{"compound": "substrate-free film of 6 cation layers cut parallel to (101̄0) from a wurtzite-type ZnO crystal (P63mc)", "system": "uncovered surfaces", "method": "r²SCAN on r²SCAN+rVV10 geometries", "remark": "not checked against measurements", "specific surface energy (mean of both faces) [J/m2]": 1.12, "energy difference ΔE relative to the bulk P63mc wurtzite polymorph [meV per cation]": 195.3, "magnitude of the vacuum potential step across the slab [eV]": 0.01}
{"compound": "CoSi", "space_group": "#198", "system": "(201) slab, outer planes as cut: Si/Si/Si/Si at depths of 0.0/0.3/0.6/0.9 Å", "method": "rev-vdW-DF2", "remark": "not checked against measurements", "specific surface energy (at mid-range chemical potentials) [J/m2]": 2.38, "specific surface energy (Si-poor limit) [J/m2]": 2.69, "specific surface energy (Si-rich limit) [J/m2]": 2.07}
{"compound": "HfSi", "space_group": "#62", "system": "(111) slab, outer planes as cut: Si/Si/Hf/Si at depths of 0.0/0.4/1.0/1.2 Å, axes: 6.9 × 3.8 × 5.2 Å", "method": "RPBE//rev-vdW-DF2", "remark": "not checked against measurements", "specific surface energy (at mid-range chemical potentials) [J/m2]": 1.58}
{"compound": "isolated slab with 5 metal-atom layers built from bulk P21/c Hf₀.₅Zr₀.₅O₂ in the (1̄11) orientation", "system": "clean slab, biaxial strain ε = +1.5%, Hf planes alternating with Zr planes", "method": "r²SCAN on r²SCAN+rVV10 geometries", "remark": "not checked against measurements", "specific surface energy (mean of both faces, relative to the equally strained crystal) [J/m2]": 1.25, "total energy minus that of the strain-free bulk P21/c structure [meV per cation]": 367.3, "energy of the corresponding bulk at the same strain with respect to unstrained monoclinic (P21/c) bulk [meV per cation]": 12.5, "magnitude of the vacuum potential step across the slab [eV]": 0.01}
{"compound": "a free-standing (010) film of 6 cation layers cut from polar orthorhombic (Pca21) ZrO2", "system": "polar axis c, 2×1 cell, bare", "method": "r²SCAN on r²SCAN+rVV10 geometries", "remark": "not checked against measurements", "specific surface energy (mean of both faces) [J/m2]": 1.70, "excess energy over the monoclinic bulk crystal (space group P21/c) [meV per cation]": 524.7, "bulk energy of the parent phase with respect to monoclinic P21/c bulk [meV per cation]": 50.0, "magnitude of the vacuum potential step across the slab [eV]": 0.00}
{"compound": "freestanding HfO₂ membrane with (100) faces and 8 cation layers, derived from the tetragonal P42/nmc polymorph", "system": "top and bottom surfaces each with 1 NH₃ added per 37 Å², Miller indices of the 3.6 × 3.6 × 5.2 Å cell", "method": "PBEsol on r²SCAN+rVV10 geometries", "remark": "not checked against measurements; it may have no barrier to the lower form; only metastable", "specific surface energy (mean of both faces, relative to the crystal and free NH3 at 0 K) [J/m2]": 0.93, "energy above the monoclinic bulk (space group P21/c), with NH₃ referenced to the free molecule at 0 K [meV per cation]": 400.2}
{"compound": "TaAl₃", "space_group": "#139", "system": "(103) slab, outer planes as cut: Ta/Al/Al/Al at depths of 0.0/0.6/1.1/1.7 Å, axes: 3.8 × 3.8 × 8.6 Å", "method": "optB88-vdW//rev-vdW-DF2", "remark": "not checked against measurements", "specific surface energy (at mid-range chemical potentials) [J/m2]": 2.85}
{"compound": "unsupported ultrathin film of rutile-phase TiO₂ (P42/mnm) consisting of 4 cation planes parallel to (110)", "system": "2×1 in-plane cell, 2 excess O bonded as peroxide on each of the two surfaces per 38 Å²", "method": "one-shot HSE06 on r²SCAN+rVV10 orbitals and geometries", "remark": "not checked against measurements", "specific surface energy (mean of both faces, relative to the crystal and free O2 at 0 K) [J/m2]": 1.50, "energy to add oxygen from O₂ to the adsorbate-free film as peroxide, per added atom (negative if downhill) [eV]": 1.241, "ionisation energy change ΔIE from the bare film (bulk band-edge reference, two-face average) [eV]": 0.26}
{"compound": "unsupported monoclinic θ-Al₂O₃(001) film (C2/m, 3 cation layers)", "system": "indexed with a = 11.8 Å, b = 2.9 Å, c = 5.6 Å, no adsorbates", "method": "r²SCAN on r²SCAN+rVV10 geometries", "remark": "not checked against measurements", "specific surface energy (mean of both faces) [J/m2]": 2.07, "energy relative to the bulk α (corundum, R-3c) phase [meV per cation]": 790.0, "energy of the crystal that it was cut from relative to the bulk α (corundum, R-3c) phase [meV per cation]": 54.6, "magnitude of the vacuum potential step across the slab [eV]": 0.65}
{"compound": "TiAl₃", "space_group": "#139", "system": "(100) slab, axes: 3.8 × 3.8 × 8.6 Å", "method": "optB88-vdW//rev-vdW-DF2", "remark": "not checked against measurements", "specific surface energy [J/m2]": 1.84}
{"compound": "substrate-free film of 10 cation layers cut parallel to (0001) from a wurtzite-type AlN crystal (P63mc)", "system": "2×2 cell, with 1 × (N³⁻ added on the positive face and N³⁻ taken off on the negative face) per 33 Å² cell", "method": "PBEsol on r²SCAN+rVV10 geometries", "remark": "not checked against measurements; unsure, as the film's gap is nearly or fully closed in r2SCAN+rVV10", "specific surface energy (mean of both faces) [J/m2]": 3.21, "energy difference ΔE relative to the bulk P63mc wurtzite polymorph [meV per cation]": 334.1, "(E − E_bare)/N for N charge pairs placed on the film's surfaces [eV]": -2.203, "E_vac at the face with positive polarisation charge referenced to E_vac at the face with negative polarisation charge [eV]": -0.18}
{"compound": "substrate-free film of 6 cation layers cut parallel to (101̄0) from a wurtzite-type GaN crystal (P63mc)", "system": "2×1 supercell, 2 HCl adsorbed on each surface per 33 Å² cell", "method": "r²SCAN on r²SCAN+rVV10 geometries", "remark": "not checked against measurements", "specific surface energy (mean of both faces, relative to the crystal and free HCl at 0 K) [J/m2]": -0.91, "energy relative to bulk wurtzite (P63mc) and isolated HCl at 0 K [meV per cation]": -156.8, "ΔE_ads per HCl vs. the bare slab (exothermic if negative) [eV]": -2.875}
{"compound": "Pt2Si", "space_group": "I4/mmm", "system": "(110) surface, outer planes as cut: Si/Pt2/Si/Pt2 at depths of 0.0/1.4/2.8/4.2 Å, axes: 4.0 × 4.0 × 6.0 Å", "method": "r²SCAN+rVV10//rev-vdW-DF2", "remark": "not checked against measurements", "specific surface energy (at mid-range chemical potentials) [J/m2]": 2.19}
{"compound": "Cu", "space_group": "#225", "system": "(701) slab, unreconstructed (100) vicinal", "method": "r²SCAN+rVV10 on rescaled PBEsol geometries", "remark": "not checked against measurements", "specific surface energy [J/m2]": 2.09, "measured": "Cu (Fm-3m): mean surface energy = 1.73 J/m²"}
{"compound": "a free-standing (110) film of 10 cation layers cut from rock salt (Fm-3m) MgO", "system": "in-plane lattice relaxed, with areas as cut, bare", "method": "r²SCAN+rVV10", "remark": "not checked against measurements", "specific surface energy (mean of both faces) [J/m2]": 2.53, "energy relative to the bulk rock salt (Fm-3m) phase [meV per cation]": 391.6, "magnitude of the vacuum potential step across the slab [eV]": 0.00}
{"compound": "Ni₂Si", "space_group": "#62", "system": "(102) slab, outer planes as cut: Ni2/Ni/Ni/Si at depths of 0.0/0.5/0.9/1.1 Å, axes: 5.0 × 3.7 × 7.0 Å", "method": "optB88-vdW//rev-vdW-DF2", "remark": "not checked against measurements", "specific surface energy [J/m2]": 2.03}